{"compound": "Cs2MnCl5Br", "space_group": "#107", "system": "spins up-up-down", "method": "PBEsol+U", "magnetic moment [μB/atom]": 0.11}
{"compound": "MnGe4Se5", "space_group": "#79", "method": "PBEsol+U+SOC", "remark": "not the ground state", "magnetic moment [μB/atom]": 0.50}
{"compound": "ZnNiO2", "space_group": "#47", "method": "AM05", "magnetic moment [μB/atom]": 0.00}
{"compound": "Mo3VS8", "space_group": "#187", "system": "+1.5% biaxial strain in the (0001) plane", "method": "PBEsol", "magnetic moment [μB/atom]": 0.06}
{"compound": "Zr2V2PtSe10", "space_group": "#156", "system": "on the lattice of Zr2Sn2PtSe10", "method": "rev-vdW-DF2", "magnetic moment [μB/atom]": 0.15}
{"compound": "CmPt2", "space_group": "Fd-3m", "system": "+1% uniaxial strain along [111], other dimensions held", "method": "rVV10", "magnetic moment [μB/atom]": 2.32}
{"compound": "HfCr4Zn3", "space_group": "#123", "method": "PBEsol", "remark": "not the ground state", "magnetic moment [μB/atom]": 1.42}
{"compound": "L12 PtNi3", "space_group": "#221", "system": "+3.6% shear strain between [110] and [001]", "experiment": "unstrained PtNi3 (Cu3Au type (L1_2), ordered, Pm-3m): saturation moment per atom 0.38 μB (annealed, ordered; extrapolated to 0 K)", "method": "TPSS", "magnetic moment [μB/atom]": 0.62}
{"compound": "L10 NiPt", "space_group": "#123", "system": "+2.4% biaxial strain in the (100) plane", "experiment": "unstrained NiPt (disordered, Fm-3m): saturation moment per atom 0.25 μB (disordered, vibrating sample magnetometer)", "method": "r²SCAN-L", "magnetic moment [μB/atom]": 0.56}
{"compound": "FeCo3", "space_group": "#59", "system": "at 7.5 GPa", "method": "r²SCAN", "magnetic moment [μB/atom]": 1.12}
{"compound": "LaCo2", "space_group": "#227", "system": "spins alternating (001) planes", "method": "OFR2", "remark": "doubtful", "magnetic moment [μB/atom]": 0.00}
{"compound": "PtCo2Pd", "space_group": "#156", "method": "PBEsol", "magnetic moment [μB/atom]": 1.03}